compound; symmetry; system; functional; remark; density of states within about 0.2 eV of the Fermi level [states/eV per atom]
hexagonal intermetallic SrAgCu; P-6m2, hexagonal; (11-20) slab, 6.7 Å slab; hybrid DFT (HSE06); doubtful; 0.289